DFT results

WMoS3Se (space group P3m1), -1.5% biaxial strain in the (0001) plane by PBE+D3(BJ) -> volume per atom 17.5 Å3/atom